When InBiNa4O6 (C2) is calculated with r2SCAN+SOC, the valence spin splitting is 9 meV and the conduction spin splitting is 0.00 meV. We ran r2SCAN+SOC on AgFr2Br5 (I4mm) and found that its valence spin splitting is 26 meV, its valence spin splitting coefficient α is 0.23 eV Å and its conduction spin splitting is 25 meV. We ran r2SCAN+SOC on AlZn2O2N (Cmc2_1) and found that its valence spin splitting is 2 meV and its conduction spin splitting is 0.00 meV. We ran r2SCAN+SOC on LaTiSbO6 (P-31c) and found that its valence spin splitting is 0.00 meV, its valence spin splitting coefficient α is 0.00 eV Å, its conduction spin splitting is 0.00 meV and its conduction spin splitting coefficient α is 0.00 eV Å. When Hg2Na2PoO6 (C2/m) is calculated with r2SCAN+SOC, the valence spin splitting is 0.00 meV, the valence spin splitting coefficient α is 0.00 eV Å, the conduction spin splitting is 0.00 meV and the conduction spin splitting coefficient α is 0.00 eV Å. When BaSe2 (I4/mmm) is calculated with r2SCAN+SOC, the valence spin splitting is 0.00 meV, the valence spin splitting coefficient α is 0.00 eV Å, the conduction spin splitting is 0.00 meV and the conduction spin splitting coefficient α is 0.00 eV Å. When RbLi2SbI6 (R-3) is calculated with r2SCAN+SOC, the valence spin splitting is 0.00 meV, the valence spin splitting coefficient α is 0.00 eV Å, the conduction split off energy is 0.38 eV, the conduction spin splitting is 0.00 meV and the conduction spin splitting coefficient α is 0.00 eV Å. When V2O5 (Pnma) is calculated with r2SCAN+SOC, the valence spin splitting is 0.00 meV, the valence spin splitting coefficient α is 0.00 eV Å, the conduction spin splitting is 0.00 meV and the conduction spin splitting coefficient α is 0.00 eV Å. When NaCa2ScCl8 (P2/m) is calculated with r2SCAN+SOC, the valence spin splitting is 0.00 meV, the valence spin splitting coefficient α is 0.00 eV Å, the conduction spin splitting is 0.00 meV and the conduction spin splitting coefficient α is 0.00 eV Å. When NpAgBaO5 (C2/c) is calculated with r2SCAN+SOC, the valence spin splitting is 0.00 meV, the valence spin splitting coefficient α is 0.00 eV Å, the conduction spin splitting is 0.00 meV and the conduction spin splitting coefficient α is 0.00 eV Å. We ran r2SCAN+SOC on InScLi2S4 (P2/m) and found that its valence spin splitting is 0.00 meV, its valence spin splitting coefficient α is 0.00 eV Å, its conduction spin splitting is 0.00 meV and its conduction spin splitting coefficient α is 0.00 eV Å. When C13H14BrNO4 (C2) is calculated with r2SCAN+SOC, the valence spin splitting is 2 meV and the conduction spin splitting is 0.00 meV. We ran r2SCAN+SOC on TlNa2SbCl6 (R3) and found that its valence spin splitting is 0.00 meV, its valence spin splitting coefficient α is 0.07 eV Å, its conduction spin splitting is 150 meV and its conduction spin splitting coefficient α is 0.54 eV Å. We ran r2SCAN+SOC on Sc3KCs2F12 (R-3m) and found that its valence spin splitting is 0.00 meV, its valence spin splitting coefficient α is 0.00 eV Å, its conduction spin splitting is 0.00 meV and its conduction spin splitting coefficient α is 0.00 eV Å. When TeSeO4 (Pmmn) is calculated with r2SCAN+SOC, the valence spin splitting is 0.00 meV, the valence spin splitting coefficient α is 0.00 eV Å, the conduction spin splitting is 0.00 meV and the conduction spin splitting coefficient α is 0.00 eV Å. When SnZnTeO6 (P-31c) is calculated with r2SCAN+SOC, the valence spin splitting is 0.00 meV, the valence spin splitting coefficient α is 0.00 eV Å, the conduction spin splitting is 0.00 meV and the conduction spin splitting coefficient α is 0.00 eV Å.